Computed values

We ran PBEsol on WGeSi (P4/nmm, tetragonal) and found that its shear modulus G is 144 GPa and its E is 349 GPa. When Ba3LaAlGeO8 (Pc, monoclinic) is calculated with r2SCAN, the shear modulus G is 43 GPa and the E is 110 GPa. When SrErS2 (R-3m, rhombohedral) is calculated with r2SCAN, the shear modulus G is 50 GPa and the E is 124 GPa. We ran r2SCAN on CaZr(AsO4)2 (I-4m2, tetragonal) and found that its shear modulus G is 66 GPa and its E is 173 GPa. When orthorhombic CrVO4 is calculated with r2SCAN, the shear modulus G is 64 GPa and the E is 160 GPa. When Li5Cu2Al2 (P-3m1, trigonal) is calculated with r2SCAN, the shear modulus G is 28 GPa and the E is 69 GPa. When TiNbS4 (P63/mmc, hexagonal) is calculated with r2SCAN+rVV10, the shear modulus G is 32 GPa and the E is 78 GPa. We ran r2SCAN+U on MnTiO3 (Pnma, orthorhombic) and found that its shear modulus G is 104 GPa and its E is 268 GPa. When ZrSn3O8 (Pmmm) is calculated with r2SCAN, the shear modulus G is 98 GPa and the E is 253 GPa. We ran r2SCAN on Mn2Ge (P4/nmm, tetragonal) and found that its shear modulus G is 54 GPa and its E is 138 GPa. In the lab, As2Se3 (amorphous) shows a shear modulus of 7 GPa. In the lab, As2Se3 (amorphous, glass) shows a Young's modulus of 18.3 GPa. We ran r2SCAN+rVV10 on As2Se3 (Pnma) and found that its shear modulus G is 10 GPa and its E is 27 GPa. When Ta9Nb4O10 (P4/mmm, tetragonal) is calculated with r2SCAN, the shear modulus G is 120 GPa and the E is 312 GPa.